Computed values

dielectric-dependent PBE0 gives an a-Al2O3 gate dielectric on InGaSb2 (remark: a learned potential made the glass; this method failed its lab check) a calculated energy gap of the insulator of 7.250 eV. dielectric-dependent PBE0 gives an a-Mg0.6Lu0.4O1.03N0.11 gate dielectric on Ge (remark: a learned potential made the glass; this method failed its lab check) a calculated energy gap of the insulator of 4.556 eV. dielectric-dependent PBE0 gives an a-SiO1.45N0.36 gate dielectric on 4H-SiC (remark: a learned potential made the glass) a calculated energy gap of the insulator of 7.396 eV. dielectric-dependent PBE0 gives amorphous P0.8La0.2O2.3 on monolayer MoS2 (remark: a learned potential made the glass; this method failed its lab check) a calculated energy gap of the insulator of 9.029 eV. dielectric-dependent PBE0 predicts that an a-Zr0.7La0.3O1.85 gate dielectric on GaN (remark: a learned potential made the glass) has a calculated energy gap of the insulator of 5.730 eV. dielectric-dependent PBE0 gives an a-La0.8Hf0.2O1.37N0.15 gate dielectric on 4H-SiC (remark: a learned potential made the glass) a calculated energy gap of the insulator of 4.078 eV. dielectric-dependent PBE0 gives an a-GeO2 gate dielectric on 4H-SiC (remark: a learned potential made the glass) a calculated energy gap of the insulator of 6.645 eV. dielectric-dependent PBE0 gives an a-Y0.5Zr0.5O1.27N0.32 gate dielectric on GaN (remark: a learned potential made the glass) a calculated energy gap of the insulator of 4.502 eV. dielectric-dependent PBE0 gives an a-Y0.7Sr0.3O1.35 gate dielectric on 4H-SiC (remark: a learned potential made the glass) a calculated energy gap of the insulator of 5.364 eV. dielectric-dependent PBE0 predicts that an a-Sc0.8Ba0.2O1.4 gate dielectric on InSb (remark: a learned potential made the glass; this method failed its lab check) has a calculated energy gap of the insulator of 5.607 eV. dielectric-dependent PBE0 predicts that amorphous Ge2Y2O7 on 4H-SiC (remark: a learned potential made the glass) has a calculated energy gap of the insulator of 6.034 eV. dielectric-dependent PBE0 predicts that an a-B0.9Y0.1O0.91N0.39 gate dielectric on GaN (remark: a learned potential made the glass) has a calculated energy gap of the insulator of 7.053 eV. dielectric-dependent PBE0 gives amorphous Y0.6Ga0.4O1.5 on monolayer MoTe2 (remark: a learned potential made the glass; this method failed its lab check) a calculated energy gap of the insulator of 5.482 eV. dielectric-dependent PBE0 gives an a-SiTiO4 gate dielectric on Si (remark: a learned potential made the glass; this method failed its lab check) a calculated energy gap of the insulator of 6.579 eV. dielectric-dependent PBE0 predicts that an a-Ta0.7Hf0.3O2.35 gate dielectric on GaN (remark: a learned potential made the glass) has a calculated energy gap of the insulator of 5.745 eV. dielectric-dependent PBE0 gives an a-SiO0.8N0.8 gate dielectric on In2AsP (remark: a learned potential made the glass; this method failed its lab check) a calculated energy gap of the insulator of 6.428 eV. dielectric-dependent PBE0 predicts that an a-Be0.7Y0.3O1.15 gate dielectric on GaN (remark: a learned potential made the glass) has a calculated energy gap of the insulator of 6.939 eV. dielectric-dependent PBE0 gives an a-Mg0.9La0.1O1.05 gate dielectric on Ge (remark: a learned potential made the glass; this method failed its lab check) a calculated energy gap of the insulator of 5.617 eV. dielectric-dependent PBE0 gives amorphous Sc0.7Zr0.3O1.65 on 4H-SiC (remark: a learned potential made the glass) a calculated energy gap of the insulator of 5.825 eV. dielectric-dependent PBE0 gives an a-AlLuO3 gate dielectric on 4H-SiC (remark: a learned potential made the glass) a calculated energy gap of the insulator of 6.397 eV. dielectric-dependent PBE0 gives an a-Sc0.6Ge0.4O1.7 gate dielectric on 4H-SiC (remark: a learned potential made the glass) a calculated energy gap of the insulator of 6.048 eV. dielectric-dependent PBE0 gives an a-Al0.7Ti0.3O1.65 gate dielectric on GaN (remark: a learned potential made the glass) a calculated energy gap of the insulator of 6.060 eV. dielectric-dependent PBE0 predicts that an a-GaO1.29N0.14 gate dielectric on 4H-SiC (remark: a learned potential made the glass) has a calculated energy gap of the insulator of 4.289 eV. dielectric-dependent PBE0 predicts that an a-Ga0.5Zr0.5O1.5N0.17 gate dielectric on GaN (remark: a learned potential made the glass) has a calculated energy gap of the insulator of 5.137 eV.